Simulation summary

DFT-PBEsol predicts that Mg6Rh2Pt (P-3m1, trigonal) ((0001) in-plane biaxial strain of -1%) has a reflectivity R(λ = 589 nm) of 54.28 %, an index of refraction at 589 nm of 2.363, an optical extinction coefficient at a wavelength of 589 nm of 3.060, an index of refraction at 193 nm of 0.939 and an optical extinction coefficient at a wavelength of 193 nm of 1.583.

HSE06+BSE predicts that Mg2Zn2SSe3 (P-421m, tetragonal) has a reflectivity R(λ = 589 nm) of 19.18 % and an index of refraction at 589 nm of 2.558.

BEEF-vdW gives BaLaTi2N5 (P4/mmm, tetragonal) a reflectivity R(λ = 589 nm) of 28.72 %, an index of refraction at 589 nm of 2.938, an optical extinction coefficient at a wavelength of 589 nm of 0.990, an index of refraction at 193 nm of 2.036 and an optical extinction coefficient at a wavelength of 193 nm of 1.236.

LAK gives La2CoNiCu2Si4 (P4mm, tetragonal) a reflectivity R(λ = 589 nm) of 47.00 %, an index of refraction at 589 nm of 2.446, an optical extinction coefficient at a wavelength of 589 nm of 2.566, an index of refraction at 193 nm of 1.797 and an optical extinction coefficient at a wavelength of 193 nm of 2.114.